Crystal & Space group & Case & Theory & Remark & Result \\
\hline
B2 Lu1 O6 Ti1 & R$\bar{3}$, No. 148 & - & DFT-PBE & - & heat of formation -2.87 eV atom⁻¹ \\
F12 Mn1 Sb2 & P$\bar{1}$, No. 2 & two-dimensional crystal, layer count 1 & r2SCAN+rVV10 & doubtful & m$_h$* (harmonic average over directions) 4.210 mₑ \\
Al5 Ga1 N4 P2 & P31m, No. 157 & Pb dopant on an Al site (Pb$_{Al}$) (3-fold site), x_Pb = 6.67% & DFT-PBE & doubtful: the moment doesn't fit the electron count, so bands are partly filled on this k-mesh & calculated largest energy gap near the Fermi level 1.147 eV; calculated energy gap between occupied and unoccupied states 0.000 eV \\
Ge2 Ni1 Pt1 & Pmc2$_1$, No. 26 & (010) facet, 6.1-Å-thick slab & DFT-PBE & - & average nearest-neighbor distance ⟨d$_{NN}$⟩ 2.420 Å; vertical distance between the film's topmost and bottommost nuclei 4.622 Å; shortest interatomic distance d$_{min}$ 2.404 Å \\